Crystal  Symmetry  Case  Method  Remark  Result
orthorhombic YScAg4 intermetallic  Cmmm, orthorhombic  (100) face, 5.1-Å-thick slab  HSE  -  density of states within about 0.2 eV of the Fermi energy 0.624 states/eV per atom
U2CrN3  Immm  (010) surface, 5.5 Å film  GGA-PBEsol  doubtful  density of states within about 0.2 eV of the Fermi energy 1.165 states/eV per atom; degree of spin polarisation around E_F 60.80 %; largest on-site spin moment 2.412 Bohr magnetons
tetragonal Nb2FePd intermetallic  P4/mmm, tetragonal  (110) face, 6.0-Å-thick slab  HSE  -  density of states within about 0.2 eV of the Fermi energy 0.545 states/eV per atom
monoclinic Ba2Zn2Al intermetallic  C2/m, monoclinic  (010) face, 9.9-Å-thick slab  HSE  -  density of states within about 0.2 eV of the Fermi energy 0.492 states/eV per atom